Relaxed structures from a DFT study of interstitial Au in Bi3SbTe6 (R-3m)

They can include metastable forms and reference structures, such as a clean host or a free molecule. Learned potentials proposed many of the starting structures, and made any amorphous part.

A periodic cell (AuBi18Sb6Te36, charge +1), relaxed in r2SCAN+rVV10:
61
Lattice="-4.3691 -2.5225 -10.4233 8.7383 5.045 -10.4233 0 -15.1351 0" pbc="T T T"
Sb 4.338 -7.58 -18.833
Bi 4.363 -0.03 -18.814
Te 4.352 -10.03 -17.127
Te 2.225 -6.341 -17.121
Te 2.12 1.225 -17.144
Te 4.363 -2.526 -17.045
Te 4.358 -12.603 -14.295
Te -0.006 -5.048 -14.292
Te -0.033 -12.695 -14.173
Te 2.235 -8.794 -14.218
Te 6.499 -8.789 -14.214
Te 4.37 -5.1 -14.217
Te 2.108 -1.223 -14.211
Te 6.599 -1.216 -14.192
Bi 2.202 -11.338 -12.506
Bi 0.017 -7.546 -12.505
Sb 4.387 -7.548 -12.504
Bi -2.164 -3.798 -12.526
Bi 2.179 -3.772 -12.537
Bi 6.525 -3.744 -12.461
Bi 4.36 0.039 -12.524
Bi 6.554 3.784 -12.537
Bi -2.214 -11.36 -12.373
Sb 0.006 -0.026 -12.433
Te 2.174 -13.865 -10.458
Te -0.01 -10.086 -10.46
Te 4.37 -10.1 -10.476
Te -2.189 -6.305 -10.459
Te 2.174 -6.288 -10.477
Te 6.547 -6.303 -10.456
Te -0.007 -2.516 -10.461
Te 4.353 -2.506 -10.457
Te 6.546 1.264 -10.455
Te -2.188 -13.881 -10.441
Te 8.72 -2.507 -10.441
Bi 6.563 -8.866 -8.46
Bi 2.202 -8.813 -8.536
Sb -0.019 -4.999 -8.503
Bi 4.34 -5.01 -8.456
Sb 4.384 2.496 -8.494
Bi -2.194 -16.4 -8.383
Bi -0.03 -12.627 -8.415
Bi -2.223 -8.839 -8.414
Bi 6.538 -1.258 -8.379
Bi 2.149 -1.239 -8.392
Te 0.008 -7.464 -6.753
Te -2.247 -11.382 -6.697
Te 2.267 -11.377 -6.746
Te 4.363 -7.57 -6.69
Te -2.117 -3.813 -6.714
Te 2.112 -3.809 -6.724
Te 4.368 0.081 -6.708
Te -0.012 -15.125 -6.626
Au 2.137 -8.812 -5.261
Te -0.013 -10.089 -3.802
Te -0.014 -2.594 -3.785
Te 2.238 1.292 -3.775
Te 2.085 -6.274 -3.747
Bi 0.017 -12.645 -2.036
Sb -0.031 -5.009 -1.998
Te 0.001 -0.011 -0.035

A periodic cell (AuBi18Sb6Te36, charge +1), relaxed in r2SCAN+rVV10:
61
Lattice="-4.3691 -2.5225 -10.4233 8.7383 5.045 -10.4233 0 -15.1351 0" pbc="T T T"
Sb 4.371 -7.568 -18.874
Bi 4.27 -0.058 -18.841
Te 2.095 -13.901 -17.116
Te 4.349 -9.981 -17.129
Te 2.279 -6.355 -17.109
Te 4.346 -2.529 -17.018
Te -0.013 -12.684 -14.171
Te 4.281 -12.554 -14.159
Te 2.232 -8.813 -14.193
Te 6.516 -8.82 -14.203
Te 4.371 -5.099 -14.208
Te 0.085 -4.999 -14.175
Te 2.13 -1.232 -14.183
Te 6.576 -1.229 -14.225
Bi -2.196 -11.367 -12.468
Bi 0.008 -7.582 -12.51
Sb 4.427 -7.579 -12.539
Bi 6.573 -3.795 -12.494
Bi -2.13 -3.749 -12.458
Sb 0.014 -0.003 -12.46
Bi 4.344 0.024 -12.466
Bi 2.148 -11.341 -12.416
Bi 6.514 -11.333 -12.422
Bi 2.231 -3.752 -12.432
Te 4.365 -10.06 -10.454
Te 6.576 -6.313 -10.466
Te 8.716 -2.509 -10.452
Te -2.175 -13.882 -10.429
Te 2.165 -13.881 -10.418
Te -0.049 -10.077 -10.398
Te 2.245 -6.361 -10.446
Te -2.232 -6.336 -10.44
Te -4.358 -2.523 -10.429
Te 0.001 -2.536 -10.439
Te 4.401 -2.506 -10.402
Te 6.53 1.256 -10.44
Sb 0.006 -5.307 -8.78
Bi -0.014 -12.639 -8.365
Sb 4.343 -12.609 -8.429
Bi -2.244 -8.894 -8.363
Bi 2.18 -8.889 -8.366
Bi 6.523 -8.832 -8.399
Bi 4.44 -5.095 -8.419
Bi 6.559 -1.274 -8.38
Bi -2.235 -16.389 -8.341
Bi 2.229 -1.235 -8.348
Te -0.009 -7.524 -6.758
Te -2.252 -11.412 -6.659
Te 4.391 0.127 -6.689
Te 2.24 -11.399 -6.649
Te 4.364 -7.578 -6.624
Te 0.004 0 -6.603
Au 0.011 -3.87 -6.495
Te -2.591 -3.648 -6.459
Te 2.603 -3.623 -6.45
Te 0.008 -10.082 -3.836
Te 2.122 -6.281 -3.779
Te -0.028 -2.577 -3.767
Te 2.257 1.287 -3.774
Bi 0.039 -12.601 -2.066
Sb -0.041 -5.078 -2.121

A periodic cell (AuBi18Sb6Te36, atomic moments summing to 0.6 μB), relaxed in r2SCAN+rVV10 with forces of up to 0.11 eV/Å left:
61
Lattice="-4.3691 -2.5225 -10.4233 8.7383 5.045 -10.4233 0 -15.1351 0" pbc="T T T"
Te 4.367 -12.608 -20.842
Bi 4.375 -0.015 -18.793
Sb 4.352 -7.566 -18.707
Te 4.45 -2.551 -17.075
Te 2.199 -13.864 -17.043
Te 4.363 -10.035 -17.047
Te 2.211 -6.292 -17.03
Te 0.027 -12.324 -14.383
Te 2.469 -1.393 -14.384
Te 0.011 -5.033 -14.206
Te 4.404 2.539 -14.226
Te 2.265 -8.755 -14.146
Te 6.467 -8.788 -14.141
Te 4.386 -5.122 -14.138
Te 6.673 -1.233 -14.149
Sb 0.04 0.016 -13.587
Bi -2.179 -11.308 -12.454
Bi 2.237 -11.315 -12.474
Bi 2.226 -3.797 -12.451
Bi 4.438 0.018 -12.478
Bi 6.568 -11.342 -12.435
Bi 0.021 -7.542 -12.436
Sb 4.388 -7.548 -12.383
Bi -2.176 -3.799 -12.448
Bi 6.589 -3.782 -12.432
Au -0.015 -15.084 -10.967
Te -4.345 -10.099 -10.404
Te 0.043 -10.113 -10.426
Te 4.379 -10.088 -10.4
Te -2.16 -6.302 -10.397
Te 2.188 -6.282 -10.4
Te 6.56 -6.29 -10.396
Te 4.376 -2.478 -10.419
Te 6.565 1.268 -10.399
Te -2.317 -13.793 -10.345
Te 0.009 -2.636 -10.348
Te 2.337 1.335 -10.33
Bi -2.215 -16.411 -8.365
Bi -2.145 -8.84 -8.398
Bi 2.185 -8.809 -8.364
Bi 6.537 -8.816 -8.366
Bi 4.375 -5.011 -8.391
Bi 6.576 -1.262 -8.364
Bi 0.003 -12.639 -8.342
Sb -0.002 -5.04 -8.325
Bi 2.177 -1.248 -8.328
Sb 4.386 2.534 -8.308
Te -2.213 -11.379 -6.637
Te 2.246 -11.354 -6.635
Te 0.022 -7.541 -6.626
Te 4.373 -7.494 -6.647
Te -2.129 -3.812 -6.638
Te 2.145 -3.795 -6.638
Te -0.052 -0.031 -6.595
Te 4.401 0.061 -6.628
Te 1.95 -14 -3.936
Te 0.012 -10.081 -3.789
Te 2.129 -6.252 -3.722
Te -0.003 -2.611 -3.715
Bi -0.021 -12.593 -2.031
Sb 0.028 -5.038 -1.963

A periodic cell (AuBi18Sb6Te36, atomic moments summing to 0.6 μB), relaxed in r2SCAN+rVV10:
61
Lattice="-4.3691 -2.5225 -10.4233 8.7383 5.045 -10.4233 0 -15.1351 0" pbc="T T T"
Sb 4.357 -7.537 -18.838
Bi 4.293 0.053 -18.759
Te 4.398 -9.982 -17.168
Te 2.03 -13.888 -17.119
Te 2.247 -6.326 -17.081
Te 4.337 -2.487 -17.006
Te 6.005 1.729 -16.813
Te 0.036 -5.033 -14.254
Te -0.016 -12.662 -14.165
Te 2.217 -8.803 -14.173
Te 6.534 -8.823 -14.226
Te 4.399 -5.103 -14.21
Te 2.129 -1.19 -14.173
Te 4.227 -12.538 -14.105
Te 6.586 -1.199 -14.029
Bi -2.189 -11.323 -12.492
Bi 0.011 -7.516 -12.467
Sb 4.35 -7.53 -12.484
Bi -2.154 -3.779 -12.488
Bi 2.212 -3.765 -12.5
Bi 6.592 3.804 -12.519
Sb -0.018 -15.136 -12.442
Bi 2.121 -11.307 -12.38
Bi 6.583 -3.847 -12.421
Bi 4.287 0.076 -12.37
Te -2.188 -13.829 -10.456
Te 4.419 -10.112 -10.455
Te 2.283 -6.327 -10.508
Te 6.578 -6.319 -10.452
Te 0.03 -2.539 -10.45
Te 2.119 -13.87 -10.405
Te -0.07 -10.043 -10.368
Te -2.181 -6.258 -10.389
Te 4.37 -2.523 -10.412
Te 8.728 -2.492 -10.424
Te 6.548 1.293 -10.391
Bi -2.15 -16.322 -8.481
Bi 2.322 -8.898 -8.524
Bi -2.228 -8.806 -8.378
Bi 6.559 -8.822 -8.405
Sb 0.131 -5.126 -8.43
Bi 4.412 -5.058 -8.374
Bi 2.164 -1.269 -8.379
Bi 6.555 -1.232 -8.371
Sb 4.324 2.491 -8.404
Bi -0.041 -12.604 -8.347
Te -2.267 -11.363 -6.653
Te 2.228 -11.355 -6.684
Te 0.121 -7.673 -6.705
Te 2.171 -3.836 -6.696
Te 4.359 0.074 -6.659
Te 4.383 -7.585 -6.635
Te -0.002 -0.002 -6.613
Au -1.276 -5.463 -6.088
Te 0 -10.085 -3.816
Te 0.023 -2.607 -3.772
Te 2.252 1.291 -3.781
Te 2.119 -6.242 -3.749
Bi 0.002 -12.607 -2.089
Sb 0.065 -4.999 -1.942
Te 0.014 -0.001 -0.029

A periodic cell (AuBi18Sb6Te36, charge -1), relaxed in r2SCAN+rVV10:
61
Lattice="-4.3691 -2.5225 -10.4233 8.7383 5.045 -10.4233 0 -15.1351 0" pbc="T T T"
Te 4.331 2.468 -20.779
Sb 4.326 -7.562 -18.817
Bi 4.321 -0.057 -18.73
Te 4.347 -10.025 -17.067
Te 2.105 1.217 -17.07
Te 2.194 -6.354 -17.037
Te 4.322 -2.563 -16.943
Te -0.007 -5.028 -14.282
Te -0.029 -12.694 -14.162
Te 2.211 -8.805 -14.16
Te 4.366 -5.112 -14.174
Te 2.119 -1.236 -14.188
Te 6.597 -1.243 -14.199
Te 4.355 2.509 -14.237
Te 6.46 -8.79 -14.079
Bi -2.229 -11.357 -12.463
Bi 2.163 -11.37 -12.451
Bi -0.013 -7.533 -12.485
Bi 2.185 -3.794 -12.505
Bi 4.383 0.002 -12.484
Sb 4.299 -7.57 -12.384
Bi -2.145 -3.821 -12.423
Bi 6.529 -3.724 -12.39
Sb -0.017 -0.032 -12.429
Bi 6.518 3.744 -12.437
Te -2.211 -13.881 -10.4
Te -0.021 -10.059 -10.444
Te 4.345 -10.1 -10.401
Te -2.21 -6.304 -10.411
Te 2.131 -6.291 -10.393
Te 6.476 -6.297 -10.356
Te -0.037 -2.526 -10.413
Te 4.346 -2.539 -10.405
Te 8.717 -2.54 -10.399
Te 2.199 1.236 -10.434
Te 6.554 1.221 -10.415
Bi 0.018 -12.616 -8.519
Bi -2.279 -8.795 -8.405
Bi 2.163 -8.814 -8.377
Bi 6.522 -8.83 -8.353
Bi -2.202 -1.277 -8.35
Bi 2.159 -1.348 -8.424
Sb 4.381 2.492 -8.429
Sb -0.044 -5.086 -8.333
Bi 4.297 -5.074 -8.302
Bi 6.499 -1.276 -8.296
Te 0.021 -15.108 -6.664
Te -2.223 -11.375 -6.745
Te 2.229 -11.408 -6.732
Te 4.324 -7.583 -6.563
Te -0.047 -7.526 -6.628
Te -2.169 -3.825 -6.617
Te 2.08 -3.82 -6.6
Te 4.311 0.045 -6.632
Au -0.065 -12.626 -5.207
Te 2.111 -6.287 -3.768
Te -0.01 -2.588 -3.761
Te 2.142 -13.844 -3.658
Te -0.071 -10.159 -3.727
Sb -0.009 -5.024 -2.049
Bi -0.073 -12.628 -1.833

A periodic cell (AuBi18Sb6Te36, charge -1), relaxed in r2SCAN+rVV10:
61
Lattice="-4.3691 -2.5225 -10.4233 8.7383 5.045 -10.4233 0 -15.1351 0" pbc="T T T"
Sb 4.354 -7.395 -18.971
Bi 4.356 0.149 -18.709
Te 4.357 -9.664 -17.153
Te 2.26 -6.291 -17.171
Te 4.34 -2.464 -17.072
Te 1.782 1.029 -17.108
Au 4.356 2.514 -16.903
Te 6.498 -8.814 -14.264
Te 0.04 -5.085 -14.311
Te -0.034 -12.673 -14.185
Te 2.204 -8.802 -14.165
Te 4.36 -5.119 -14.198
Te 2.121 -1.276 -14.183
Te 6.594 -1.268 -14.161
Te 4.339 2.501 -14.143
Bi -2.168 -3.785 -12.587
Bi -2.204 -11.382 -12.485
Sb 4.392 -7.581 -12.486
Bi -0.036 -7.544 -12.477
Bi 2.156 -3.797 -12.486
Bi 6.559 -3.834 -12.476
Sb -0.014 -0.015 -12.473
Bi 6.627 3.823 -12.491
Bi 2.145 -11.324 -12.411
Bi 4.381 -0.054 -12.412
Te -2.236 -13.921 -10.474
Te 2.281 -6.386 -10.502
Te 6.608 -6.375 -10.46
Te -2.208 -6.229 -10.458
Te -0.06 -2.554 -10.474
Te 2.067 1.185 -10.5
Te -0.042 -10.093 -10.44
Te 4.417 -10.132 -10.45
Te 4.353 -2.563 -10.44
Te 6.543 1.318 -10.449
Sb 0.15 -5.151 -8.545
Sb 4.172 2.405 -8.462
Bi -0.12 -12.666 -8.418
Bi 2.221 -8.888 -8.438
Bi -2.22 -8.727 -8.426
Bi 4.443 -5.13 -8.429
Bi 2.083 -1.348 -8.416
Bi 6.53 -1.205 -8.439
Bi 6.674 -8.918 -8.293
Bi -2.329 -1.349 -8.259
Te 2.139 -11.428 -6.733
Te -2.274 -11.283 -6.739
Te 4.406 -7.63 -6.657
Te 0.056 -7.519 -6.745
Te -1.812 -4.008 -6.73
Te 2.206 -3.904 -6.735
Te 4.285 -0.006 -6.736
Te -0.058 -0.04 -6.636
Te -0.01 -10.043 -3.886
Te 2.242 1.287 -3.857
Te 2.12 -6.288 -3.77
Te -0.009 -2.587 -3.837
Bi 0.01 -12.606 -2.167
Sb 0.008 -5.025 -2.061
Te 0.033 0.013 -0.154
Te -0.015 -7.455 -0.08

A periodic cell (AuBi18Sb6Te36, atomic moments summing to 0.6 μB), relaxed in r2SCAN+rVV10:
61
Lattice="-4.3691 -2.5225 -10.4233 8.7383 5.045 -10.4233 0 -15.1351 0" pbc="T T T"
Sb 4.338 -7.567 -18.769
Bi 4.411 -0.044 -18.835
Te 2.141 1.236 -17.203
Te 4.36 -10.022 -17.066
Te 2.232 -6.328 -17.057
Te 4.356 -2.535 -17.005
Te 4.379 -12.606 -14.26
Te 0.021 -5.044 -14.269
Te 2.241 -8.801 -14.221
Te 6.503 -8.787 -14.207
Te 4.369 -5.098 -14.214
Te 6.605 -1.225 -14.221
Te -0.046 -12.701 -14.1
Te 2.088 -1.255 -14.105
Bi 2.21 -11.343 -12.476
Bi 0.024 -7.55 -12.512
Sb 4.386 -7.54 -12.501
Bi 6.583 -3.772 -12.513
Bi 4.388 0.019 -12.476
Bi 6.559 3.787 -12.495
Bi -2.215 -11.314 -12.423
Bi -2.165 -3.842 -12.439
Bi 2.203 -3.827 -12.427
Sb -0.037 -0.022 -12.268
Te 4.376 -10.068 -10.455
Te 6.576 1.258 -10.457
Te -2.205 -13.869 -10.392
Te 0.003 -10.095 -10.424
Te -2.164 -6.342 -10.425
Te 2.186 -6.306 -10.425
Te 6.535 -6.27 -10.424
Te -0.006 -2.543 -10.394
Te 4.367 -2.516 -10.425
Te 2.185 1.262 -10.424
Sb 4.408 2.545 -8.581
Bi -0.018 -12.631 -8.372
Bi 2.168 -8.784 -8.423
Bi 6.536 -8.769 -8.41
Bi -2.189 -1.264 -8.355
Bi 2.16 -1.269 -8.373
Bi 6.585 -1.297 -8.426
Bi -2.212 -8.84 -8.336
Sb -0.015 -5.072 -8.348
Bi 4.346 -5.061 -8.337
Te 2.281 -11.356 -6.745
Te 4.417 0.089 -6.749
Te -2.234 -11.386 -6.628
Te 4.35 -7.567 -6.582
Te 0.002 -7.513 -6.635
Te -2.132 -3.825 -6.642
Te 2.13 -3.811 -6.628
Te -0.009 -0.007 -6.588
Au 4.37 2.524 -5.215
Te 0.015 -10.077 -3.844
Te 2.138 -6.283 -3.792
Te 0.011 -2.59 -3.783
Te 2.23 1.287 -3.647
Sb 0.033 -5.045 -2.079
Bi -0.04 -12.568 -2.014
Te 0 -7.567 -0.001
Te 0.001 0 -0.002

A periodic cell (AuBi36Sb12Te72, atomic moments summing to 0.5 μB), relaxed in r2SCAN+rVV10:
121
Lattice="-4.3691 -12.6126 10.4233 -13.1074 2.5225 10.4233 -13.1074 -2.5225 -10.4233" pbc="T T T"
Te -15.358 -3.848 -6.652
Te -15.344 -6.276 -3.753
Te -17.467 -2.591 -3.753
Te -13.111 -2.526 -3.82
Te -8.751 -2.612 -3.726
Bi -15.291 -8.842 -2.051
Bi -13.121 -5.044 -2.051
Bi -19.675 -1.282 -2.054
Sb -8.755 -5.073 -2.015
Sb -17.468 -5.046 -1.997
Bi -15.294 -1.278 -2.042
Bi -10.962 -1.265 -2.042
Bi -6.548 -1.331 -2.019
Te -15.291 -11.34 0.006
Te -21.836 -7.574 -0.002
Te -17.446 -7.567 0.027
Te -13.105 -7.561 0.007
Te -8.739 -7.579 0.012
Te -19.658 -3.787 -0.001
Te -15.284 -3.779 0.008
Te -10.934 -3.776 -0.006
Te -6.556 -3.806 -0.005
Te -4.37 -0.077 0.034
Te -21.859 -0.021 -0.023
Te -17.483 -0.003 -0.002
Te -19.566 -11.327 0.081
Bi -15.326 -13.911 1.969
Bi -21.859 -10.105 2.048
Sb -17.514 -10.108 2.033
Bi -13.18 -10.109 2.029
Bi -24.04 -6.308 2.037
Bi -10.903 -6.239 2.007
Bi -26.219 -2.558 2.038
Sb -21.845 -2.53 2.017
Bi -17.473 -2.533 2.047
Sb -13.107 -2.5 2.024
Bi -8.727 -2.479 1.99
Sb -4.366 -2.52 2.034
Bi -19.661 -13.895 2.1
Bi -19.645 -6.298 2.054
Bi -15.271 -6.307 2.095
Bi -6.538 -6.305 2.055
Te -13.229 -12.684 3.723
Te -24.1 -8.874 3.747
Te -10.88 -8.844 3.711
Te -21.863 -4.992 3.748
Te -8.73 -4.936 3.738
Te -23.991 -1.31 3.731
Te -19.737 -1.304 3.745
Te -10.981 -1.279 3.733
Te -6.514 -1.293 3.74
Te -21.856 -12.624 3.827
Te -17.487 -12.575 3.753
Te -19.621 -8.865 3.758
Te -6.615 -8.867 3.764
Te -15.293 -8.827 3.805
Te -26.224 -5.066 3.813
Te -17.482 -5.046 3.827
Te -13.09 -4.95 3.759
Te -4.372 -5.039 3.786
Te -15.248 -1.297 3.759
Te -11.316 -11.635 6.396
Au -9.825 -9.479 6.366
Te -8.665 -7.133 6.441
Te -21.848 -7.568 6.606
Te -4.349 -7.574 6.609
Te -13.098 -7.539 6.578
Te -17.492 -0.025 6.59
Te -8.736 -0.005 6.596
Te -24.087 -11.318 6.668
Te -19.61 -11.32 6.671
Te -15.408 -11.309 6.671
Te -6.587 -11.347 6.735
Te -26.201 -7.633 6.671
Te -17.474 -7.624 6.659
Te -23.979 -3.759 6.671
Te -19.725 -3.758 6.671
Te -15.227 -3.754 6.661
Te -6.462 -3.752 6.705
Te -10.998 -3.7 6.678
Te -13.105 -0.084 6.651
Bi -13.151 -10.107 8.325
Bi -10.931 -6.271 8.338
Sb -26.22 -10.103 8.4
Bi -21.863 -10.085 8.382
Sb -17.513 -10.088 8.404
Bi -4.332 -10.112 8.362
Bi -24.022 -6.321 8.385
Bi -19.678 -6.325 8.376
Bi -15.28 -6.324 8.362
Bi -6.473 -6.302 8.447
Bi -17.48 -2.535 8.363
Sb -13.129 -2.531 8.409
Bi -8.735 -2.512 8.383
Bi -15.29 1.182 8.367
Bi -10.924 1.233 8.368
Sb -8.561 -10.211 8.635
Te -17.494 -12.599 10.425
Te -13.114 -12.564 10.378
Te -24.037 -8.835 10.423
Te -19.68 -8.829 10.435
Te -15.299 -8.825 10.404
Te -10.905 -8.841 10.401
Te -17.481 -5.056 10.423
Te -13.108 -5.052 10.414
Te -15.319 -1.289 10.439
Te -10.93 -1.269 10.416
Te -13.163 2.474 10.381
Bi -24.057 -11.352 12.449
Sb -21.832 -7.575 12.436
Sb -13.085 -7.58 12.416
Bi -19.666 -11.336 12.481
Bi -15.309 -11.335 12.45
Bi -10.915 -11.327 12.456
Bi -17.468 -7.583 12.474
Bi -15.289 -3.793 12.468
Te -17.485 -10.1 14.24
Te -21.884 -10.04 14.19
Te -13.119 -10.037 14.158
Te -15.229 -6.371 14.165
Te -15.217 -8.806 17.08

A periodic cell (AuBi36Sb12Te72, charge +2, atomic moments summing to 0.6 μB), relaxed in r2SCAN+rVV10:
121
Lattice="-4.3691 -12.6126 10.4233 -13.1074 2.5225 10.4233 -13.1074 -2.5225 -10.4233" pbc="T T T"
Te -15.332 -3.817 -6.683
Te -15.326 -6.254 -3.76
Te -17.452 -2.574 -3.789
Te -13.097 -2.516 -3.808
Te -10.858 -6.27 -3.661
Te -8.752 -2.598 -3.671
Bi -15.296 -8.832 -2.068
Sb -17.472 -5.053 -2.083
Bi -19.666 -1.266 -2.099
Bi -15.289 -1.27 -2.059
Bi -13.132 -5.011 -2.002
Bi -10.985 -1.261 -1.995
Bi -6.519 -1.254 -1.994
Sb -8.761 -5.055 -1.781
Te -15.286 -11.336 -0.025
Te -17.463 -7.57 -0.022
Te -13.103 -7.565 0.006
Te -8.739 -7.562 0.043
Te -19.663 -3.78 -0.04
Te -15.29 -3.783 0
Te -10.921 -3.787 0.042
Te -6.558 -3.79 0.038
Te -17.479 -0.002 -0.009
Te -13.121 0.003 0.023
Te -8.742 -0.001 0.033
Te -4.367 -0.001 0.004
Sb -21.823 -2.511 1.784
Bi -19.647 -13.85 2.039
Bi -15.257 -13.811 1.993
Bi -21.839 -10.09 2.027
Sb -17.468 -10.076 2.009
Bi -24.065 -6.313 1.994
Bi -19.6 -6.309 1.997
Bi -26.217 -2.554 2.003
Bi -17.451 -2.556 2.002
Bi -13.104 -10.091 2.056
Bi -15.292 -6.298 2.056
Bi -10.921 -6.303 2.098
Bi -6.547 -6.303 2.099
Sb -13.111 -2.512 2.085
Bi -8.731 -2.517 2.099
Sb -4.351 -2.511 2.071
Te -17.464 -12.544 3.73
Te -24.085 -8.853 3.733
Te -19.603 -8.856 3.729
Te -21.833 -4.969 3.675
Te -23.949 -1.284 3.682
Te -19.725 -1.299 3.663
Te -21.829 -12.6 3.812
Te -13.114 -12.617 3.806
Te -15.363 -8.87 3.752
Te -10.889 -8.876 3.792
Te -6.615 -8.875 3.786
Te -17.484 -5.051 3.806
Te -26.201 -5.045 3.796
Te -13.131 -4.992 3.79
Te -4.358 -4.983 3.785
Te -15.26 -1.311 3.76
Te -10.995 -1.291 3.785
Te -6.491 -1.285 3.779
Te -8.746 -5.051 3.855
Au -21.846 -2.523 5.213
Te -24.066 -11.305 6.631
Te -21.839 -7.563 6.617
Te -13.123 -7.58 6.614
Te -4.356 -7.559 6.587
Te -6.482 -3.754 6.638
Te -13.119 -0.061 6.644
Te -17.493 -0.001 6.628
Te -8.734 0.003 6.567
Te -19.589 -11.312 6.663
Te -15.352 -11.326 6.7
Te -10.869 -11.329 6.685
Te -6.611 -11.321 6.666
Te -26.184 -7.615 6.663
Te -17.491 -7.635 6.692
Te -8.738 -7.634 6.661
Te -19.739 -3.756 6.746
Te -10.985 -3.762 6.651
Te -15.246 -3.75 6.685
Sb -26.219 -10.081 8.338
Bi -8.745 -2.53 8.324
Bi -10.929 1.258 8.325
Bi -21.847 -10.091 8.364
Sb -17.489 -10.104 8.414
Bi -13.113 -10.091 8.396
Sb -8.748 -10.092 8.395
Bi -4.38 -10.079 8.358
Bi -19.697 -6.367 8.43
Bi -24.014 -6.35 8.425
Bi -15.305 -6.33 8.384
Bi -10.941 -6.329 8.372
Bi -6.551 -6.324 8.355
Bi -17.47 -2.491 8.421
Sb -13.125 -2.533 8.359
Bi -15.308 1.258 8.374
Te -26.214 -12.616 10.382
Te -24.028 -8.829 10.423
Te -19.669 -8.841 10.448
Te -15.297 -8.83 10.437
Te -10.921 -8.829 10.424
Te -6.552 -8.83 10.404
Te -13.109 -5.042 10.42
Te -8.734 -5.047 10.39
Te -15.291 -1.261 10.425
Te -10.916 -1.257 10.385
Te -17.483 -5.05 10.45
Bi -24.046 -11.309 12.422
Sb -13.098 -7.566 12.446
Bi -19.658 -11.347 12.49
Bi -15.296 -11.336 12.49
Bi -10.904 -11.33 12.477
Sb -21.84 -7.574 12.509
Bi -17.466 -7.577 12.489
Bi -15.278 -3.783 12.476
Te -21.877 -10.041 14.183
Te -13.11 -10.022 14.182
Te -15.232 -6.342 14.184
Te -17.491 -10.099 14.257
Te -15.231 -8.781 17.062
Te -17.471 -10.087 20.818

A periodic cell (AuBi36Sb12Te72, charge +1), relaxed in r2SCAN+rVV10:
121
Lattice="-4.3691 -12.6126 10.4233 -13.1074 2.5225 10.4233 -13.1074 -2.5225 -10.4233" pbc="T T T"
Te -15.334 -3.813 -6.707
Te -17.458 -2.588 -3.754
Te -13.099 -2.522 -3.784
Te -15.338 -6.256 -3.73
Te -10.86 -6.271 -3.664
Te -8.744 -2.581 -3.648
Sb -17.465 -5.053 -2.053
Bi -19.662 -1.261 -2.08
Bi -15.298 -8.834 -2.046
Bi -13.122 -5.007 -1.996
Bi -15.282 -1.261 -2.04
Bi -10.969 -1.253 -1.99
Bi -6.517 -1.252 -1.991
Sb -8.742 -5.044 -1.796
Te -15.287 -11.339 -0.024
Te -17.464 -7.569 -0.023
Te -13.103 -7.566 0.009
Te -8.74 -7.559 0.033
Te -19.668 -3.778 -0.03
Te -15.291 -3.782 0.001
Te -10.917 -3.787 0.032
Te -6.563 -3.789 0.03
Te -21.845 -0.007 -0.031
Te -13.12 0.004 0.026
Te -8.742 -0.001 0.031
Sb -21.843 -2.521 1.797
Bi -19.654 -13.848 2.021
Bi -15.273 -13.824 1.991
Bi -21.839 -10.092 2.021
Sb -17.471 -10.082 1.992
Bi -13.111 -10.095 2.04
Bi -24.067 -6.314 1.99
Bi -19.616 -6.315 1.991
Bi -15.301 -6.306 2.038
Bi -26.225 -2.55 1.992
Bi -17.462 -2.56 1.997
Sb -4.349 -2.503 2.045
Bi -10.923 -6.306 2.08
Bi -6.55 -6.302 2.083
Sb -13.117 -2.511 2.056
Bi -8.736 -2.52 2.085
Te -21.841 -4.986 3.648
Te -17.463 -12.533 3.713
Te -24.084 -8.854 3.713
Te -19.589 -8.856 3.709
Te -15.359 -8.867 3.732
Te -4.35 -4.968 3.749
Te -23.972 -1.284 3.653
Te -19.726 -1.298 3.665
Te -15.248 -1.309 3.732
Te -21.825 -12.596 3.787
Te -13.112 -12.616 3.787
Te -10.874 -8.873 3.759
Te -6.611 -8.87 3.763
Te -26.195 -5.037 3.783
Te -17.484 -5.046 3.785
Te -13.125 -4.979 3.752
Te -8.739 -5.045 3.83
Te -10.991 -1.289 3.762
Te -6.48 -1.282 3.751
Au -21.846 -2.522 5.211
Te -21.841 -7.563 6.635
Te -13.129 -7.585 6.635
Te -4.362 -7.565 6.61
Te -17.495 -0.009 6.643
Te -8.739 0 6.594
Te -24.081 -11.305 6.666
Te -19.593 -11.313 6.691
Te -15.366 -11.325 6.713
Te -10.87 -11.326 6.708
Te -6.626 -11.319 6.688
Te -26.195 -7.632 6.692
Te -17.494 -7.648 6.711
Te -8.745 -7.645 6.69
Te -15.248 -3.754 6.708
Te -10.998 -3.763 6.674
Te -6.486 -3.754 6.665
Te -13.127 -0.076 6.676
Te -19.719 -3.758 6.771
Bi -8.742 -2.525 8.34
Bi -10.927 1.258 8.341
Sb -26.218 -10.081 8.367
Bi -21.842 -10.085 8.38
Sb -17.483 -10.098 8.431
Bi -13.115 -10.089 8.401
Sb -8.743 -10.092 8.418
Bi -4.376 -10.078 8.371
Bi -19.682 -6.354 8.432
Bi -24.005 -6.342 8.426
Bi -15.299 -6.333 8.4
Bi -10.941 -6.327 8.383
Bi -6.544 -6.319 8.371
Bi -17.465 -2.496 8.433
Sb -13.128 -2.539 8.383
Bi -15.309 1.259 8.385
Te -21.848 -12.612 10.413
Te -8.729 -12.606 10.432
Te -24.029 -8.829 10.424
Te -19.668 -8.839 10.448
Te -15.299 -8.833 10.437
Te -10.923 -8.83 10.424
Te -6.548 -8.826 10.406
Te -13.118 -5.05 10.416
Te -17.481 -5.049 10.45
Te -8.736 -5.046 10.392
Te -15.291 -1.261 10.425
Te -10.915 -1.257 10.392
Bi -24.054 -11.315 12.421
Sb -13.101 -7.567 12.428
Bi -19.658 -11.344 12.469
Bi -15.301 -11.337 12.478
Bi -10.907 -11.332 12.466
Sb -21.841 -7.574 12.481
Bi -17.47 -7.579 12.476
Bi -15.275 -3.783 12.466
Te -17.486 -10.092 14.236
Te -21.866 -10.023 14.157
Te -13.1 -10.011 14.16
Te -15.219 -6.34 14.16
Te -15.235 -8.787 17.086
Te -17.473 -10.088 20.819
